Computed values

A Co atom occupying a C lattice site in 4H-SiC (polytype 4H, site C(k), defect charge -1, Co off-site after relaxation, similar to interstitial + adjacent vacancy, free-carrier scattering excluded, 1E20 defects/cm3) was studied in r2SCAN + T-matrix and Boltzmann transport (remark: this method missed its lab check on dopants that give free carriers; the defect's scattering is probably a little low), where its average inverse relaxation time for phonon-defect scattering at 2 THz equals 0.96 ns⁻¹, its average inverse relaxation time for phonon-defect scattering at 3 THz equals 6.9 ns⁻¹, its average inverse relaxation time for phonon-defect scattering at 4 THz equals 41 ns⁻¹, its average inverse relaxation time for phonon-defect scattering at 6 THz equals 300 ns⁻¹, its average inverse relaxation time for phonon-defect scattering at 8 THz equals 170 ns⁻¹ and its average inverse relaxation time for phonon-defect scattering at 12 THz equals 180 ns⁻¹.